Calculated properties

[GGA-PBEsol] tetragonal Ga2AlP3 in #119: calculated bandgap energy = 1.48 eV
[HSE06@PBE] 2H-LiNbS2 in #194, at 2 GPa: calculated bandgap energy = 1.09 eV
[DFT-LDA] orthorhombic YHfCoNi in #26: calculated bandgap energy = 0.00 eV
[HSE] tetragonal CaPb2Zr3O9 in #99, -1.5% biaxial strain in the (001) plane: calculated bandgap energy = 3.66 eV